Computed values

Nb3As2P [Imm2, orthorhombic], neutral P antisite on the As site (P_As) (site 2 of 3), supercell of 36 atoms by r2SCAN => average outward breathing displacement of the defect's nearest neighbours -0.043 angstrom, max. displacement of host atoms 0.045 angstrom